| Formula | Space group | System | Theory | Remark | Result |
|---|---|---|---|---|---|
| c-Si | - | F interstitial defect adjacent to Se on a lattice site, total magnetic moment 0 μB for q = +1 and 1 μB for q = 0 | r²SCAN | it has rearranged away from the named sites; depends on the cell's size; such values missed their lab check | relaxation energy (charge +1, from the geometry of charge 0) 0.02 eV; Huang Rhys factor (charge +1, from the geometry of charge 0) 1.7; effective phonon energy (charge +1, along the +1/0 configuration coordinate) 10 meV; relaxation energy (charge 0, from the geometry of charge +1) 0.01 eV; Huang Rhys factor (charge 0, from the geometry of charge +1) 1.6; effective phonon energy (charge 0, along the +1/0 configuration coordinate) 9 meV |
| cubic Au | Fm-3m | vacancy-mediated Li diffusion, replacing gold, with a gold-site vacancy as its partner | r²SCAN | - | Bader charge of Li (at the transition state) 0.89 e; magnetic moment of Li (at the transition state) 0 μB; relaxation volume (at the transition state) -6.7 Å³; shortest Li-Au distance (at the transition state) 2.79 Å |
| tetragonal SrTiO₃ | I4/mcm | Os replacing Ti, charge 0, spin 1, about C1 symmetry, nucleus: O with 1 Ti at 1.89 Å, 1 Os at 2.00 Å and 3 Sr at 2.74 to 2.80 Å, 2.0 Å from the atom with the most spin | DD-PBE0 on HSE06 geometries | some of the distortion may be the host's own | isotropic ¹⁷O hyperfine coupling a 0.34 MHz; axial ¹⁷O hyperfine coupling b (A∥ = a + 2b) -2.49 MHz; quadrupole coupling eQVzz/h of ¹⁷O -3.51 MHz; net spin on the atom (in its Voronoi cell) 0.045 electrons |
| cubic Al₃Sc | Pm-3m | random substitution of aluminum by copper, 12.0 defects per 100 lattice sites, i.e. 16% of the Al sublattice, static lattice, directionally averaged | PBEsol + Kubo-Greenwood | - | residual resistivity 47.6 μΩ cm; residual resistivity per defect concentration 4.0 μΩ cm per % of sites |
| elementary step SiH₃N(CH₃)₂* → N(CH₃)₂* + SiH₃* over the Si termination of Mo₃Si(110) in the presence of preadsorbed oxygen (16.3 atoms/nm²) | - | 1.35 nm² of surface per periodic cell | RPBE//rev-vdW-DF2 | the barrier may be too high, as the path starts above the reactants' lowest state; the surface itself rearranges; counts from the reactant's rearranged layer; the top may be too high, as its layer is in a higher form than the reactant's; the search may have missed a lower arrangement of the layer; may include a further rebuilding of the surface; any barrier to entering the layer is left out | energy of the transition state relative to the gas-phase reactant 1.91 eV |
| cubic MgO | Fm-3m | Rh replacing Mg, total magnetic moment 1 μB for q = 0 and 2 μB for q = -1 | r²SCAN | such energies were too low in their lab check | vertical emission energy if radiative (electron capture at charge 0) 0.46 eV; vertical photoionization energy (electron release from charge -1) 3.43 eV; vertical emission energy if radiative (hole capture at charge -1) 2.26 eV; vertical photoionization energy (hole release from charge 0) 5.23 eV |
| Ti replacing Si at the (111) twin boundary in NiSi with the MnP structure | - | solute on the Si site 1.6 Å away from the interface plane, boundary area of 1.14 nm² per solute atom | r²SCAN | not checked against measurements | segregation energy from a substitutional site in bulk NiSi (negative if bound) 0.24 eV |
| amorphous In-Ga-Zn oxide (In:Ga:Zn = 1:3:2) | - | Zn atom (bonded to 4 O; 2.81 Å from the defect) at an O vacancy (charge +2; the missing O was bonded to 2 Ga; nearest metals Ga at 1.6 Å, Ga at 2.7 Å, Zn at 2.8 Å, Ga at 3.1 Å and In at 3.5 Å) | LAK on r2SCAN geometries | such values missed their lab check; a learned potential made the glass; includes a lasting rearrangement of the glass | quadrupole coupling C_Q of ⁶⁷Zn 24.7 MHz |
| rutile TiO₂ | - | Re replacing Ti, total magnetic moment 3 μB for q = 0 and 4 μB for q = -1 | HISS + one-dimensional multiphonon theory with HSE06 coupling | the spin is unsure; depends on the cell's size; from an extrapolated curve; such values missed their lab check badly, and real capture can be far faster | direct multiphonon capture cross-section at 300 K (electron capture at charge 0) 7.9e-16 cm² |
| amorphous InGaZnO_x (In/Ga/Zn molar ratio 1/1/2) | - | Ga atom (with a share of the trapped electrons; neighbours O at 1.88, 1.89 and 1.90 Å; nearest metal In at 2.67 Å; 1.61 Å from the defect) at an O vacancy (charge 0; the missing O was bonded to 1 In, 1 Ga and 2 Zn; nearest metals Ga at 1.6 Å, In at 1.6 Å, Zn at 2.7 Å, Zn at 2.9 Å and Ga at 3.1 Å) | LAK ΔSCF on r2SCAN geometries | not checked against measurements; a learned potential made the glass | core-level Ga 2p binding-energy shift (relative to its element's mean in the defect-free film) -0.46 eV |
| H interstitial close to the Si(001)/Al₂O₃ interface | - | 0.2 Å into the amorphous Al2O3 from interface 1, the upper (001) face of Si against Al2O3, bonded to 1 O at charge +1, bonded to 1 Si at charge -1 | r²SCAN | one site in one model; a metastable level in HSE06; includes a wider rearrangement of the stack; its rebonding leaves an atom further out short of a bond; not converged with the cell's size; its depth differs with its charge; the same calculation in HSE06 missed its lab check | transition level above valence band of Si (+1/0) 0.42 eV |
| galena (PbS) | Fm-3m | Hf replacing Pb, Δμi = 0 for all elements, relative to the elemental phases | r2SCAN+rVV10 with HSE06 band edges | not checked against measurements | formation energy with Fermi level in mid gap -2.98 eV; most stable charge with Fermi level in mid gap 2 e |
| hexagonal Ru | P6₃/mmc | freestanding 0.68 nm (11-20) film, 5-atomic-layer slab, ordered Cl adsorption on the top side at a coverage of 5 × 10¹⁴ atoms/cm², conduction along [0001] at 300 K | PBEsol on rescaled r2SCAN geometries | not checked against measurements; functionals differ widely on its moments | ballistic conductance per width (Fermi level shifted by -0.2 eV) 8.11 G₀/nm; ballistic conductance per width (Fermi level shifted by -0.1 eV) 8.89 G₀/nm; ballistic conductance per width (Fermi level shifted by +0.1 eV) 9.07 G₀/nm; ballistic conductance per width (Fermi level shifted by +0.2 eV) 10.0 G₀/nm |
| amorphous InGaZnO_x (In/Ga/Zn molar ratio 10/1/1) | - | O atom (bonded to 4 In; 1.88 Å from the defect) at an O vacancy with one H 3.1 Å away (charge -1; as H on metal; the missing O was bonded to 4 In; the metals nearest to the vacant site are In at 1.7 Å, In at 1.9 Å, In at 2.2 Å, In at 3.1 Å and In at 3.7 Å) | HSE06 on r2SCAN geometries | such values missed their lab check; a learned potential made the glass; it may ionize in a larger cell; metals trap two of the electrons, and in HSE06 such forms are almost never as stable as charge +1 | quadrupole coupling C_Q of ¹⁷O 2.67 MHz |
| hexagonal TaB₂ | P6/mmm | vacancy-mediated Hf diffusion, replacing tantalum, with a tantalum-site vacancy as its partner | r²SCAN | - | Bader charge of Hf (in the lowest state) 1.71 e; magnetic moment of Hf (in the lowest state) 0 μB; relaxation volume (in the lowest state) -2.4 Å³; shortest Hf-B distance (in the lowest state) 2.44 Å; shortest Hf-Ta distance (in the lowest state) 3.10 Å |
| hydroxylated (010) surface of β-Ga₂O₃ with OH densities of 5.8 nm⁻² (terminal) and 5.8 nm⁻² (bridging) | - | Zr atom (in Cl3Zr; bonded to 3 Cl, and to 3 O of the surface) of the adsorbed product of the step O-H* + ZrCl4 → O-ZrCl3* + HCl, areal coverage of 0.73 per square nanometer | HSE06 ΔSCF on r2SCAN+rVV10 geometries | not checked against measurements; the product may have lower forms; less sure for a transition metal in a compound | core-level Zr 3d5/2 binding-energy shift (relative to Zr bonded to 4 Cl in gaseous ZrCl4) -1.81 eV |
| substitutional C on an O site with added H near the amorphous HfO₂/amorphous InGa₃Zn₂O₈ interface | - | at a depth of 6.8 Å in amorphous InGa₃Zn₂O₈ from interface 2 | TASK | one site in one model; a metastable level in HSE06; the glass itself may hold the carrier; includes a wider rearrangement of the stack; the same calculation in HSE06 missed its lab check | transition level above valence band of amorphous InGa3Zn2O8 (+2/+1) 0.63 eV; transition level above valence band of amorphous InGa3Zn2O8 (+1/0) 2.07 eV |
| amorphous In-Zn-O with In:Zn = 1:2 | - | O atom (bonded to 3 In and 2 Zn; 2.69 Å from the defect) at an O vacancy holding one H (charge +1; as H on metal; the missing O was bonded to 2 In and 2 Zn; nearest metals Zn at 1.9 Å, In at 2.0 Å, Zn at 2.3 Å, In at 2.4 Å and Zn at 3.3 Å) | HSE06 on r2SCAN geometries | such values missed their lab check; a learned potential made the glass | quadrupole coupling C_Q of ¹⁷O 2.15 MHz |
| ferroelectric orthorhombic (Pca2_1) Hf₀.₅Zr₀.₅O₂ with 3.12% uncompensated oxygen vacancies (per O site) | - | biaxially strained (+2%) (111) film, single Hf₁₆Zr₁₆O₆₂ SQS, coherent polarization reversal through the tetragonal structure | r2SCAN+rVV10 | not checked against measurements; the tetragonal structure is distorted | switching barrier 53.9 meV per formula unit; energy of the reversed state relative to the start, with the dopants left in place -3.4 meV per formula unit; spontaneous polarization (half the charge switched along c) 50.2 μC/cm²; spontaneous polarization (normal to the film) 28.7 μC/cm² |
| the aqueous cleavage of the Ti-O bond of TiF3-OTi(OH)3 (a cluster model of TiO2) by HF with H3O⁺ | - | 3 further explicit waters, etchant at 1 mol/L, its parts already together, a path on which the metal first binds the new group | LC-ωPBE-D3(BJ)/SMD//B3LYP-D4 | this method missed its lab check; the change with temperature is unreliable; the metal has fewer neighbors than in many solids, so may react far more easily than its film; the metal may hold too few waters; ωB97M-V's barriers on metals are below measured ones; forms with a further bridge, which can be much lower, were left out | log10 of the Eyring rate per bond in s⁻¹ (80 °C, 1 mol/L of preassociated etchant) 6.5 |
| interstitial Ir in amorphous Ta₃N₅ | - | net charge +1, mean of the cells | r²SCAN | not checked against measurements; a learned potential made the glass; a lower path may be missing; an electronic state is unsure | barrier to migrate 10 Å from its lowest site 2.57 eV |
| hexagonal VN | P-6m2 | Osᵢ migration | r²SCAN | - | Bader charge of Os (at the transition state) 0.35 e; magnetic moment of Os (at the transition state) 0 μB; relaxation volume (at the transition state) 26.5 Å³; shortest Os-N distance (at the transition state) 1.82 Å; shortest Os-V distance (at the transition state) 2.09 Å |
| interstitial O in amorphous InGaZnO4 of low density (4.75 g/cm³) | - | at a site where it rests at charge 0 as a peroxide ion, with O bonded to Zn at 1.92 Å, In at 2.20 Å, and O bonded to In at 2.14 Å, In at 2.31 Å, Fermi level at the conduction band minimum, against ½O2 | HSE06 (relaxed in HSE06) | a learned potential made the glass; not checked against measurements, and a related check on crystals missed; one site in one model; includes a lasting rearrangement of the glass | formation energy (charge -2) -0.99 eV |
| alpha-quartz GeO2 | P3121 | Y on Ge's site, net spin 1 μB at charge 0 and 0 μB at charge -1 | HSE06 | the same atoms are lower as another defect; such values missed their lab check | relaxation energy (charge 0, from the geometry of charge -1) 1.06 eV; relaxation energy (charge -1, from the geometry of charge 0) 1.95 eV |